Compound, Symmetry, System, Method, Result
Ti2AgB2 (titanium silver boride), Cmmm, -, r²SCAN, "near-Fermi-level density of states (DOS, window half-width ≈ 0.2 eV) 0.472 states/eV per atom"
YTiSi, P4/nmm, -, r²SCAN, "near-Fermi-level density of states (DOS, window half-width ≈ 0.2 eV) 0.965 states/eV per atom; ħω_p (directional average) 2.569 eV; ωp (basal plane) 2.802 eV; unscreened plasma frequency along c 2.024 eV; ρ × λ (directional average) 18.65 10⁻¹⁶ Ω m²; basal-plane ρλ 16.42 10⁻¹⁶ Ω m²"
intermetallic TiAg2, Cmcm, at the lattice parameters of TiCu2, r²SCAN, "near-Fermi-level density of states (DOS, window half-width ≈ 0.2 eV) 0.446 states/eV per atom"
intermetallic Zr2MoPd, P4/mmm, at the lattice parameters of Ti2MoPd, rev-vdW-DF2, "near-Fermi-level density of states (DOS, window half-width ≈ 0.2 eV) 0.522 states/eV per atom; ⟨vF⟩ 3.551 10⁵ m/s"
δ′-NbN, P63/mmc, -, HSE12, "near-Fermi-level density of states (DOS, window half-width ≈ 0.2 eV) 0.111 states/eV per atom"
HfV2S4Se2, P-3m1, -, r2SCAN+D3(BJ), "near-Fermi-level density of states (DOS, window half-width ≈ 0.2 eV) 0.345 states/eV per atom; DOS spin polarization near EF 85.28 %; maximum atom-resolved spin moment 1.268 μB"
intermetallic V2Ru3In, P4/mmm, -, AM05, "near-Fermi-level density of states (DOS, window half-width ≈ 0.2 eV) 0.923 states/eV per atom"
VZn3Cu2, P4/mmm, -, HSE, "near-Fermi-level density of states (DOS, window half-width ≈ 0.2 eV) 0.296 states/eV per atom"
MoSi2-type Au2Al, -, -1% (001) biaxial strain, SOGGA, "near-Fermi-level density of states (DOS, window half-width ≈ 0.2 eV) 0.231 states/eV per atom; ⟨vF⟩ 11.57 10⁵ m/s; elastic strain energy 1.802 meV atom⁻¹; mean in-plane stress (negative in compression) -1.704 GPa"
RhPtNi2Ge2 (rhodium platinum nickel germanide), P4mm, -, rSCAN, "near-Fermi-level density of states (DOS, window half-width ≈ 0.2 eV) 0.418 states/eV per atom"
SrNiSi (strontium nickel silicide), P4/nmm, +1% (001) biaxial strain, WC, "near-Fermi-level density of states (DOS, window half-width ≈ 0.2 eV) 0.638 states/eV per atom"
WRu2Ag, Ama2, on the lattice of WRu2Ir, r²SCAN, "near-Fermi-level density of states (DOS, window half-width ≈ 0.2 eV) 0.740 states/eV per atom"
HfTaB2 (hafnium tantalum boride), Amm2, -, MS-B86bl, "near-Fermi-level density of states (DOS, window half-width ≈ 0.2 eV) 0.302 states/eV per atom; ⟨vF⟩ 5.884 10⁵ m/s"
AgTlSe2 (silver thallium selenide), R-3m, -1.2% (11-20) biaxial strain, WC, "near-Fermi-level density of states (DOS, window half-width ≈ 0.2 eV) 0.623 states/eV per atom; ⟨vF⟩ 5.641 10⁵ m/s"
Au3Ag2, Immm, -, rev-vdW-DF2, "near-Fermi-level density of states (DOS, window half-width ≈ 0.2 eV) 0.265 states/eV per atom"
B2 IrAl, Pm-3m, +0.75% (110) biaxial strain, HSE, "near-Fermi-level density of states (DOS, window half-width ≈ 0.2 eV) 0.147 states/eV per atom; elastic strain energy 2.275 meV atom⁻¹; mean in-plane stress (negative in compression) 3.571 GPa"